First-principles data

1. SnSSe, 2D sheet: PBE+D3(BJ) (remark: doubtful) ionization energy 6.0 eV
2. InGaSeTe, 2D sheet, 180°-twisted bilayer with Te in the hollow position: optB88-vdW (remark: doubtful) ionization energy 5.8 eV
3. SnS2 (stannic sulfide), 2D sheet: PBE+D3(BJ) ionization energy 6.8 eV
4. cadmium scandium selenide CdSc2Se4, 2D sheet: PBEsol ionization energy 5.5 eV
5. InScSTe2, 2D sheet: HSEsol (remark: doubtful) ionization energy 5.3 eV
6. CoO2, sheet, two layers, parallel, O over a deeper O: LDA+U ionization energy 8.5 eV
7. MoTe2 (molybdenum(IV) telluride), 2D sheet: LDA ionization energy 5.1 eV
8. PtSSe, sheet: LDA (remark: doubtful) ionization energy 6.5 eV
9. Bi2S3 (bismuth sulphide), 2D sheet, two monolayers in the same orientation, sulfur above bismuth: r2SCAN+D3(BJ) ionization energy 6.3 eV
10. Ga2SeS, 2D sheet, bilayer, 180° twist, S on top of Ga: PBE+D3(BJ) (remark: doubtful) ionization energy 5.5 eV
11. SnBiSbTe4, 2D sheet, bilayer, parallel stacking, Te over Te: PW91 ionization energy 4.8 eV
12. InS (indium(II) sulfide), 2D sheet: HSE06 ionization energy 6.9 eV